gallium zinc oxide (amorphous, 5 Ga per 1 Zn), O atom (neighbours Ga at 1.86 Å (which has 4 O), Ga at 1.88 Å (4 O), Zn at 1.97 Å (4 O); H at 2.27 Å; 2.27 Å from the defect) at interstitial H (charge 0; as H on metal; nearest metals Zn at 1.8 Å, Zn at 2.3 Å, Ga at 2.5 Å, Ga at 2.9 Å and Ga at 3.1 Å) by r2SCAN meta-GGA (remark: a learned potential made the glass; this form is never the stable one in HSE06) → A$_{iso}$(¹⁷O) -47.3 MHz, ¹⁷O hyperfine coupling A$_{xx}$ (smallest-magnitude principal value) -28.1 MHz, intermediate-magnitude principal value of the ¹⁷O hyperfine tensor -28.3 MHz, principal value of A(¹⁷O) with the largest magnitude -85.6 MHz
amorphous InGaZnO4, O atom (neighbours Ga at 1.90 Å (which has 3 O), Zn at 2.03 Å (4 O), In at 2.18 Å (6 O), In at 2.64 Å (6 O); 2.86 Å from the defect) at an O vacancy (charge +1; the missing O was bonded to 1 Ga and 2 Zn; nearest metals Ga at 1.7 Å, Zn at 2.1 Å, Zn at 2.4 Å, Ga at 3.2 Å and Ga at 3.4 Å) by HSE06 on r2SCAN geometries (remark: not checked against measurements; a learned potential made the glass; it may ionize in a larger cell; this form is never the stable one in HSE06) → A$_{iso}$(¹⁷O) -102 MHz, ¹⁷O hyperfine coupling A$_{xx}$ (smallest-magnitude principal value) -93.0 MHz, intermediate-magnitude principal value of the ¹⁷O hyperfine tensor -93.0 MHz, principal value of A(¹⁷O) with the largest magnitude -120 MHz
amorphous In-Ga-Zn oxide (In:Ga:Zn = 1:3:2), O atom (neighbours Ga at 1.86 Å (which has 3 O), Ga at 1.89 Å (4 O), In at 2.24 Å (5 O); 3.12 Å from the defect) at an O vacancy (charge +1; the missing O was bonded to 1 In, 1 Ga and 1 Zn; nearest metals Ga at 1.7 Å, Zn at 2.0 Å, In at 2.5 Å, Ga at 3.1 Å and In at 3.5 Å) by HSE06 on r2SCAN geometries (remark: not checked against measurements; a learned potential made the glass; this form is never the stable one in HSE06) → A$_{iso}$(¹⁷O) -48.5 MHz, ¹⁷O hyperfine coupling A$_{xx}$ (smallest-magnitude principal value) -33.9 MHz, intermediate-magnitude principal value of the ¹⁷O hyperfine tensor -34.3 MHz, principal value of A(¹⁷O) with the largest magnitude -77.5 MHz
amorphous 1:3:6 indium-gallium-zinc oxide, O atom (neighbours Zn at 1.86 Å (which has 3 O), Zn at 1.88 Å (3 O), Zn at 1.97 Å (4 O); 2.98 Å from the defect) at an O vacancy (charge +1; the missing O was bonded to 4 Zn; nearest metals Zn at 1.9 Å, Zn at 2.0 Å, Zn at 2.3 Å, Zn at 2.5 Å and Zn at 2.6 Å) by r2SCAN meta-GGA (remark: not checked against measurements; a learned potential made the glass; it may ionize in a larger cell; this form is never the stable one in HSE06) → A$_{iso}$(¹⁷O) -59.5 MHz, ¹⁷O hyperfine coupling A$_{xx}$ (smallest-magnitude principal value) -53.3 MHz, intermediate-magnitude principal value of the ¹⁷O hyperfine tensor -53.8 MHz, principal value of A(¹⁷O) with the largest magnitude -71.3 MHz
amorphous 2:1:2 indium-gallium-zinc oxide, O atom (neighbours Ga at 1.89 Å (which has 4 O), Zn at 1.97 Å (3 O), In at 2.24 Å (6 O), In at 2.50 Å (6 O); 3.17 Å from the defect) at an O vacancy (charge +1; the missing O was bonded to 2 In, 1 Ga and 1 Zn; nearest metals Zn at 1.9 Å, In at 2.2 Å, Ga at 2.4 Å, In at 2.6 Å and Zn at 3.1 Å) by LAK on r2SCAN geometries (remark: not checked against measurements; a learned potential made the glass; it may ionize in a larger cell; this form is never the stable one in HSE06) → A$_{iso}$(¹⁷O) -65.9 MHz, ¹⁷O hyperfine coupling A$_{xx}$ (smallest-magnitude principal value) -60.0 MHz, intermediate-magnitude principal value of the ¹⁷O hyperfine tensor -60.1 MHz, principal value of A(¹⁷O) with the largest magnitude -77.6 MHz
gallium zinc oxide (amorphous, 1 Ga per 5 Zn), O atom (neighbours Ga at 1.83 Å (which has 3 O), Zn at 1.91 Å (4 O), Zn at 1.95 Å (4 O); 2.39 Å from the defect) at an O vacancy (charge +1; the missing O was bonded to 1 Ga and 3 Zn; nearest metals Ga at 1.7 Å, Zn at 1.8 Å, Zn at 2.8 Å, Zn at 2.8 Å and Zn at 3.1 Å) by r2SCAN meta-GGA (remark: not checked against measurements; a learned potential made the glass; this form is never the stable one in HSE06) → A$_{iso}$(¹⁷O) -53.9 MHz, ¹⁷O hyperfine coupling A$_{xx}$ (smallest-magnitude principal value) -43.4 MHz, intermediate-magnitude principal value of the ¹⁷O hyperfine tensor -43.5 MHz, principal value of A(¹⁷O) with the largest magnitude -74.9 MHz
amorphous 1:2:1 indium-gallium-zinc oxide, O atom (neighbours Zn at 1.86 Å (which has 3 O), Ga at 1.94 Å (6 O), Zn at 1.97 Å (4 O); 2.3 Å from the defect) at interstitial H (charge 0; as H on metal; nearest metals Zn at 1.7 Å, Zn at 2.6 Å, Ga at 2.9 Å, Ga at 3.2 Å and Zn at 3.3 Å) by HSE06 on r2SCAN geometries (remark: a learned potential made the glass; the structure isn't a minimum in HSE06; this form is never the stable one in HSE06) → A$_{iso}$(¹⁷O) -50.0 MHz, ¹⁷O hyperfine coupling A$_{xx}$ (smallest-magnitude principal value) -7.0 MHz, intermediate-magnitude principal value of the ¹⁷O hyperfine tensor -8.0 MHz, principal value of A(¹⁷O) with the largest magnitude -133 MHz
gallium zinc oxide (amorphous, 1 Ga per 1 Zn), O atom (neighbours Ga at 1.87 Å (which has 3 O), Ga at 1.90 Å (5 O), Zn at 1.99 Å (5 O), Zn at 2.44 Å (4 O); 2.66 Å from the defect) at an O vacancy (charge +1; the missing O was bonded to 1 Ga and 2 Zn; nearest metals Ga at 1.5 Å, Zn at 2.1 Å, Zn at 2.2 Å, Ga at 2.9 Å and Ga at 3.2 Å) by HSE06 on r2SCAN geometries (remark: not checked against measurements; a learned potential made the glass; this form is never the stable one in HSE06) → A$_{iso}$(¹⁷O) -80.0 MHz, ¹⁷O hyperfine coupling A$_{xx}$ (smallest-magnitude principal value) -62.0 MHz, intermediate-magnitude principal value of the ¹⁷O hyperfine tensor -62.0 MHz, principal value of A(¹⁷O) with the largest magnitude -117 MHz